C26H24Br2CuN4O8 (space group P-1) was studied in r2SCAN+rVV10, where its energy offset ΔE to the next same-spin valence band equals 0.49 eV and its energy distance to the opposite-spin VBM equals 0.03 eV.
Within r2SCAN+U, FeHf2F11 (space group Ibam) is found to have an energy offset ΔE to the next same-spin valence band of 0.00 eV.
lanthanum cuprate (space group Cmce) was studied in r2SCAN, where its energy offset ΔE to the next same-spin valence band equals 0.00 eV.
MnNbVO6 (space group Cm) was studied in r2SCAN+U, where its energy offset ΔE to the next same-spin valence band equals 0.72 eV.
Within r2SCAN+rVV10, ordered K1.5Na0.5NpSe3 (space group C2/m) is found to have an energy offset ΔE to the next same-spin valence band of 0.08 eV.
Ba2FeN2 (space group C2/m) was studied in r2SCAN, where its energy offset ΔE to the next same-spin valence band equals 0.51 eV.
NaFeV2O7 (space group C2) was studied in r2SCAN+U, where its energy offset ΔE to the next same-spin valence band equals 0.01 eV.
PbMgMnCl6 (space group P-31c) was studied in r2SCAN+U+rVV10, where its energy offset ΔE to the next same-spin valence band equals 0.23 eV.
Within r2SCAN+rVV10, poitevinite (CuSO4·H2O) is found to have an energy offset ΔE to the next same-spin valence band of 0.08 eV.
Ag2UO2(PO4)2 (space group C2/m) was studied in r2SCAN, where its energy offset ΔE to the next same-spin valence band equals 0.22 eV.
Sr2ScRuO6 (space group C2/m) was studied in r2SCAN, where its energy offset ΔE to the next same-spin valence band equals 0.27 eV.
Within r2SCAN+rVV10, Cu2NpBr6 (space group P21/c) is found to have an energy offset ΔE to the next same-spin valence band of 0.00 eV.